With DFT-LDA, we obtain for lanthanum substituting for yttrium (site 2 of 2) in calcium yttrium zirconium oxide (CaY<sub>2</sub>ZrO<sub>6</sub>) (space group No. 146) (substitution level 1/8) a substitution energy of 0.51 eV.
With mTASK, we obtain for BaSrBiSbO<sub>6</sub> (space group No. 146) a calculated widest gap near the Fermi level of 2.972 eV and a calculated gap between filled and empty levels of 2.972 eV.
With MS-PBEl, we obtain for neutral antisite gallium on the selenium sublattice in ordered In<sub>0.8</sub>Ga<sub>0.2</sub>Te<sub>0.6</sub>Se<sub>0.4</sub> (space group No. 12) (supercell of 30 atoms) a density of states within about 0.4 eV of the Fermi level of 0.351 states/eV per atom.
With PBEsol+DMFT, we obtain for a (10-10) slab of magnesium nickel silicide (Mg<sub>2</sub>NiSi) (space group No. 194) (3.5 Å thick) a calculated band gap of 0.00 eV.
With DFT (r2SCAN), we obtain for the (110) surface of ZnSiSb2 (space group I-42d) (8.5 Å film) a calculated band gap of 0.23 eV.
With DFT (r2SCAN), we obtain for ordered SnAs<sub>0.8</sub>P<sub>0.2</sub>(100) (space group No. 139) (4.0 Å thick) a mean distance to the nearest neighbour of 2.694 Å, a distance between the film's outermost nuclei of 3.966 Å and a shortest distance between two atoms of 2.572 Å.
Calculations on a neutral nitrogen vacancy (next to 3 Hf and 3 Zr) in ordered Hf<sub>0.25</sub>Zr<sub>0.5</sub>Ti<sub>0.25</sub>N (space group No. 156) (supercell of 32 atoms) with hybrid DFT (HSE06) yield a density of states within about 0.4 eV of the Fermi level of 0.271 states/eV per atom.
Calculations on ordered Ta<sub>1.5</sub>Nb<sub>2.5</sub>Si<sub>3</sub> (space group No. 38) with DFT (r2SCAN) yield a volume of 16.0 Å³ per atom.
Calculations on Li<sub>3</sub>ClI<sub>2</sub> (space group No. 44) with vdW-DF-cx yield a calculated smallest direct gap of 4.250 eV.
With SevenNet-0 (machine-learned potential), we obtain for tungsten substituting for lead in galena (lead sulfide) (space group No. 225) (substitution level 1/16) a substitution energy of 1.87 eV.
Calculations on a (100) slab of barium titanium nickel arsenide (BaTiNiAs<sub>2</sub>) (space group No. 119) (12.0 Å thick) with DFT (PBEsol) (remark: doubtful) yield a work function of 3.85 eV.
Calculations on LaPt4Ag (space group F-43m) with DFT (r2SCAN) yield a density of states within about 0.4 eV of the Fermi level of 0.564 states/eV per atom.